rev-vdW-DF2 gives BH3(ads) → BH2(ads) + H(ads) on Ru(0001) at a Cl precoverage of 6.9 nm⁻² (supercell area of 1.02 nm²) (remark: this method missed its lab check on clean surfaces' barriers; the saddle has no imaginary mode on a rigid slab; any barrier to entering the layer is left out; the saddle is mainly another motion than the bond's breaking) an energy of the transition state relative to the gas-phase reactant of -1.44 eV. rev-vdW-DF2 predicts that the dissociation of adsorbed Si3H8 into adsorbed SiH3SiH2 and SiH3 on the Ni/Si-terminated NiSi(111) surface bearing 8.6 CO per nm² (supercell area of 1.16 nm²) (remark: this method missed its lab check on clean surfaces' barriers; the barrier may be too high, as the path starts above the reactants' lowest state; the surface itself rearranges; the layer rearranges into a higher form than its reference, and a lower one may exist) has an energy of the transition state relative to the gas-phase reactant of 2.93 eV and an energy of the transition state less that on the clean surface, both relative to the gas of 3.00 eV. optB88-vdW//rev-vdW-DF2 predicts that the reaction Cu(hfac)(cod)* → Cu(cyclo[CCH2CH2CHCHCH2CH2CH])(hfac)* + H* on Al-terminated θ-CuAl2(001) precovered with 13.7 H per nm² (1.83 nm² cell, cod: 1,5-cyclooctadiene, hfac: hexafluoroacetylacetonate) (remark: the same calculation in rev-vdW-DF2 missed its lab check on clean surfaces' barriers; the barrier may be too high, as the path starts above the reactants' lowest state; the surface itself rearranges; the layer rearranges into a higher form than its reference, and a lower one may exist; may include a further rebuilding of the surface; a lower path, on which other bonds change too, may exist; any barrier to entering the layer is left out) has an energy of the transition state relative to the gas-phase reactant of -0.74 eV. optB88-vdW//rev-vdW-DF2 gives Cl transfer to the surface (SiH3Cl* → SiH3* + Cl*) on the Si-terminated (112) slab of tetragonal WSi2 with a preadsorbed Br layer of 6.4 atoms nm⁻² (supercell area of 1.24 nm²) (remark: the same calculation in rev-vdW-DF2 missed its lab check on clean surfaces' barriers; the layer has a lower arrangement that the search missed; the surface itself rearranges; the layer rearranges into a higher form than its reference, and a lower one may exist) an energy of the transition state relative to the gas-phase reactant of 1.36 eV. RPBE//rev-vdW-DF2 gives CH3OH(ads) → CH2OH(ads) + H(ads) on Rh(111) at a F precoverage of 11.9 nm⁻² (supercell area of 1.01 nm²) (remark: the barrier may be too high, as the path starts above the reactants' lowest state; any barrier to entering the layer is left out; only an estimate, as no saddle converged) an energy of the transition state relative to the gas-phase reactant of 1.48 eV. RPBE//rev-vdW-DF2 predicts that the reaction Ir(C2H4)2(Cp)* → Ir(C2H4)2* + (Cp)* on Ir(111) precovered with 5.6 NH per nm² (supercell area of 1.61 nm²) (remark: counts from the reactant's rearranged layer; the search may have missed a lower arrangement of the layer; a lower path, on which other bonds change too, may exist; the saddle is mainly another motion than the bond's breaking) has an energy of the transition state relative to the gas-phase reactant of 2.63 eV. RPBE//rev-vdW-DF2 predicts that the reaction ScCp2Cl* → ScCp2* + Cl* on Al/Sc-terminated Al3Sc(111) precovered with 3.4 CH3CH(CH2)CH3 per nm² (supercell area of 2.03 nm²) (remark: the barrier may be too high, as the path starts above the reactants' lowest state) has an energy of the transition state relative to the gas-phase reactant of 3.42 eV. RPBE//rev-vdW-DF2 predicts that the reaction H2* → 2 H* on Al/Ni-terminated NiAl(110) precovered with 4.3 N(CH3)2 per nm² (0.94 nm² cell) (remark: the barrier may be far too high, as the path may not begin at the reactant's lowest pose; any barrier to entering the layer is left out) has an energy of the transition state relative to the gas-phase reactant of 0.61 eV. optB88-vdW//rev-vdW-DF2 gives H2O* dissociation into OH* and H* on Si-terminated Mo3Si(110) with 17.7 preadsorbed O atoms per nm² (supercell area of 1.35 nm²) (remark: the same calculation in rev-vdW-DF2 missed its lab check on clean surfaces' barriers; the layer has a lower arrangement that the search missed; the barrier may be far too high, as the path may not begin at the reactant's lowest pose; the surface itself rearranges; counts from the reactant's rearranged layer; the top may be too high, as its layer is in a higher form than the reactant's; may include a further rebuilding of the surface; only an estimate, as no saddle converged) an energy of the transition state relative to the gas-phase reactant of 0.91 eV and an energy of the transition state less that on the clean surface, both relative to the gas of 0.55 eV. optB88-vdW//rev-vdW-DF2 gives the reaction Ru(acac)2(CO)2* → Ru(CH3C(O)CC(CH3)O)(acac)(CO)2* + H* on Al-terminated RuAl(100) precovered with 14.9 Al per nm² (1.61 nm² cell, acac: acetylacetonate) (remark: the same calculation in rev-vdW-DF2 missed its lab check on clean surfaces' barriers; the layer is metastable) an energy of the transition state relative to the gas-phase reactant of -0.12 eV. rev-vdW-DF2 gives the reaction Co(acac)3* → Co(CH3C(O)CHC(CH2)O)(acac)2* + H* on Co/Si-terminated CoSi(100) precovered with 1.9 N(CH3)2 per nm² (1.56 nm² cell, acac: acetylacetonate) (remark: this method missed its lab check on clean surfaces' barriers; any barrier to entering the layer is left out) an energy of the transition state relative to the gas-phase reactant of -0.60 eV. r²SCAN+rVV10//rev-vdW-DF2 gives the reaction Al(EtCp)(CH3)2* → Al(EtCp)(CH3)* + CH3* on Al-terminated Ni2Al3(10-11) (remark: the same calculation in rev-vdW-DF2 missed its lab check; the saddle has no imaginary mode on a rigid slab; the saddle is mainly another motion than the bond's breaking; further bonds break past the saddle) an energy of the transition state relative to the gas-phase reactant of -1.88 eV. optB88-vdW//rev-vdW-DF2 predicts that the reaction AlH3(N(CH3)3)* → AlH3* + N(CH3)3* on Al-terminated Al3Ta(110) precovered with 5.7 I per nm² (supercell area of 1.4 nm²) (remark: the same calculation in rev-vdW-DF2 missed its lab check on clean surfaces' barriers; the surface itself rearranges; the layer rearranges into a higher form than its reference, and a lower one may exist; only an estimate, as no saddle converged) has an energy of the transition state relative to the gas-phase reactant of -0.45 eV. RPBE//rev-vdW-DF2 gives the reaction TiCpCl3* → Ti(cyclo[CCHCHCHCH])Cl3* + H* on Al-terminated Al3Ti(110) precovered with 17.1 H per nm² (supercell area of 1.4 nm²) (remark: the surface itself rearranges; the layer rearranges into a higher form than its reference, and a lower one may exist; the search may have missed a lower arrangement of the layer; any barrier to entering the layer is left out) an energy of the transition state relative to the gas-phase reactant of 1.59 eV. RPBE//rev-vdW-DF2 predicts that decomposition of chemisorbed HI into hydrogen and iodine adatoms on Mo(321) pre-covered with 6.3 iodine atoms per nm² (supercell area of 1.11 nm²) (remark: any barrier to entering the layer is left out) has an energy of the transition state relative to the gas-phase reactant of 0.35 eV. RPBE//rev-vdW-DF2 predicts that SiH3N(CH3)2* dissociation to SiH2N(CH3)2* + H* on the (111) face of Si-terminated CoSi2 carrying 3.4 acetylacetonate per nm² (1.49 nm² cell, acac: acetylacetonate) (remark: the layer has a lower arrangement that the search missed; the surface itself rearranges; counts from the reactant's rearranged layer; the top may be too high, as its layer is in a higher form than the reactant's) has an energy of the transition state relative to the gas-phase reactant of 3.13 eV.